Calculated properties

An isolated sheet of Bi2Sb4Te9 (C2/m, monoclinic) (2-layer slab) was studied in PBEsol+D3, where its hole mass (harmonic mean over directions) equals 0.267 m_e.

Within SCAN, P substituting for Se (site 1 of 4) in Pb3Sn2SSe4 (R3m) (25% P) is found to have a calculated gap between filled and empty levels of 0.000 eV.

A (110) slab of β1-ZnNi (d_slab = 5.8 Å) was studied in WC (remark: doubtful), where its density of states within about 0.2 eV of the Fermi level equals 0.455 states/eV per atom.

Within GGA-PBE, a (100) slab of Pt2Mo-type Ni2V (d_slab = 6.2 Å) is found to have a work function of 4.0 eV.

NbYO4 (P21, monoclinic) was studied in GGA-PBE, where its mean electron effective mass equals 2.02 m_e.

A (100) slab of CoFeCeGe2 (I-4m2, tetragonal) (d_slab = 4.0 Å) was studied in GGA-PBE (remark: doubtful), where its work function equals 4.2 eV.

Within r2SCAN+D3(BJ)-ATM+SOC, a neutral N interstitial in NbW2CN2 (C2) (24-atom cell, from the pure elements) (remark: doubtful: it includes the strain energy of another functional's geometry) is found to have a formation energy of 4.6 eV.

Within optB88-vdW, a (110) slab of rock-salt ZrN (Fm-3m, cubic) (d_slab = 11.2 Å) is found to have a density of states within about 0.2 eV of the Fermi level of 0.430 states/eV per atom.

Within PET-OMat-S (machine-learned potential), the (110) surface of YCu (Pm-3m) (9.7 Å film) is found to have a surface energy of 0.9 J/m2.

Within GGA-PBEsol, Sb2ScFeO6 (R3m, rhombohedral) (remark: not the ground state) is found to have a hole mass (harmonic mean over directions) of 1.286 m_e and a largest spin moment on one atom of 3.956 μB.

Within PBE+D3(BJ), an isolated sheet of Zn2PBr (R3m, rhombohedral) (1-layer) is found to have a cleavage energy of 0.3 J/m2.

ordered W0.5Mo0.5O3 (Amm2, orthorhombic) was studied in GGA-PBEsol (remark: doubtful), where its mean distance to the nearest neighbour equals 1.781 Å.

Within revTPSS, ordered Sn0.25Si0.5Ge0.25O2 (Pm, monoclinic) (remark: doubtful: it includes the strain energy of another functional's geometry) is found to have an energy of mixing from SnSi3O8 and SnGe3O8 in the P2/m structure of 14.70 meV/atom.

The (100) surface of TiGeO4 (Imm2) (7.4 Å film) was studied in GGA-PBEsol, where its electron affinity equals 4.3 eV.

Within GGA-PBE, InAgY (I4mm, tetragonal) is found to have a bulk modulus of 62 GPa.

Within GGA-PBE, the (11-20) surface of TiWC (P3m1) (7.5 Å film) is found to have a surface energy of 3.3 J/m2.